At the HSE06 level, Ge1 Li1 Mn2 O6 [P1] shows a calculated lowest direct bandgap of 2.24 eV.

At the HSE06 level, Ge2 O6 Zr1 [P-31m] shows a calculated lowest direct bandgap of 5.50 eV and a calculated band gap including spin-orbit coupling of 5.30 eV.

According to HSE06, Ga1 Ir2 Sb1 Ta2 [I-42d] has a calculated lowest direct bandgap of 1.37 eV, a calculated band gap including spin-orbit coupling of 1.34 eV and a calculated lowest direct energy gap with spin–orbit effects of 1.34 eV.

According to r2SCAN, Ce3 Cr1 N6 [Cmc2$_{1}$] has a calculated lowest direct bandgap of 1.45 eV.